Calculated properties

| formula | space group | system | theory | remark | result | experiment |
|---|---|---|---|---|---|---|
| hexagonal zinc metatitanate | - | substitutional Mg impurity at the Ti site (MgTi), 1 in 8 | TASK | - | calculated maximum bandgap in the neighbourhood of the Fermi energy 3.738 eV; calculated highest occupied to lowest unoccupied eigenvalue gap 0.000 eV | undoped ZnTiO3 (R-3): band gap 3.06 eV |
| monoclinic Ti<sub>2</sub>V<sub>2</sub>C<sub>3</sub> | C2/m | (001) surface, 4.9 Å film | DFT-HSE06 | doubtful: it includes the strain energy of another functional's geometry | surface energy σ 2.69 J m⁻² | - |
| tetragonal Ba<sub>2</sub>Ga<sub>3</sub>Al<sub>4</sub>Ge | P-4m2 | - | r2SCAN+rVV10 | - | average DOS within approximately ±0.4 eV of the Fermi level 0.238 states/eV per atom | - |
| Ti3SiGe2 | P63/mmc | neutral Ti vacancy (next to 6 Ge), 36-atom cell, from the pure elements | DFT (LDA) | doubtful: it includes the strain energy of another functional's geometry | formation enthalpy 3.42 eV | - |
| tetragonal Zr<sub>2</sub>RuGa<sub>8</sub> | P4/mmm | neutral missing Ru atom (VRu), 44-atom cell | SCAN+rVV10 | - | average DOS within approximately ±0.4 eV of the Fermi level 0.362 states/eV per atom | - |
| Cs3KAu2P2 | Pm | neutral F interstitial, 32-atom cell | DFT-r2SCAN | - | net magnetic moment of the simulation cell (spin only) 0.984 Bohr magnetons; highest spin magnetic moment among all atomic sites 0.226 Bohr magnetons | - |
| Mo4S7Te | P3m1 | neutral S vacancy (site 6 of 7), 36-atom cell, from the pure elements | MACE-MPA-0+D3(BJ) (machine-learned potential) | - | formation enthalpy 3.01 eV | - |
| Pd3Au8 | C2/m | Hg substituting for Au (site 3 of 4), 1 in 24 | MACE-MPA-0 (machine-learned potential) | - | substitution energy E<sub>sub</sub> -0.05 eV | - |
| triclinic Ta<sub>5</sub>Ni<sub>4</sub>P<sub>4</sub> | P-1 | - | DFT-r2SCAN | - | unit-cell parameter a 3.502 Å; cell parameter along the b axis 7.210 Å; lattice constant c 7.210 Å | - |
| hexagonal Hf<sub>3</sub>Rh<sub>3</sub>Ni<sub>2</sub>B | P-62m | neutral Hf-on-Rh antisite (HfRh), 27-atom cell | DFT-PBEsol | - | average DOS within approximately ±0.4 eV of the Fermi level 0.467 states/eV per atom | - |
| triclinic SrCaWO<sub>5</sub> | P1 | - | DFT-r2SCAN | - | bulk modulus 68 GPa | - |
| ZrWGe | Pnma | - | DFT-PBEsol | - | min. optical phonon freq. at Γ (imag. as negative) 100.1 cm-1 | - |